ordered CuGaTe₀.₅S₁.₅ (C2, monoclinic) / HSE06 (remark: doubtful: it includes the strain energy of another functional's geometry) / energy of mixing from CuGaTe2 and CuGaS2 in the I-42d structure: 40.28 meV/atom
Ge₄HfSc (Amm2, orthorhombic), (0 1 0)-oriented surface, 11.4 Å slab / HSE06 / density of states within about 0.2 eV of the Fermi level: 0.379 states/eV per atom
Ag₂HgS₄Si (Pmn2₁, orthorhombic), substitutional In impurity at the Hg site (In_Hg), sublattice concentration 1/4 / HSE06 / substitution energy: 0.2 eV
InTa₃ (P4/mmm, tetragonal), (1 1 0)-oriented surface, 12.1 Å slab / r2SCAN / mean distance to the nearest neighbour: 2.807 Å / distance between the film's outermost nuclei: 10.47 Å / shortest distance between two atoms: 2.712 Å
ordered GaP₀.₅As₀.₅ (P2₁/m, monoclinic), (0 1 0)-oriented surface, 17.6 Å slab / HSE06 / ionization energy: 5.2 eV
Mn₃SiTa₂ (P6₃/mmc, hexagonal), (101̄0)-oriented surface, 4.2 Å slab / HISS / net moment: 1.9 μB/atom
CaCu2In (Pmma), (001) surface, 14.3 Å film / MGGAC / density of states within about 0.2 eV of the Fermi level: 0.500 states/eV per atom
Au₆GaMg₅ (Immm, orthorhombic), (0 0 1)-oriented surface, 13.9 Å slab / PBEsol / work function: 4.1 eV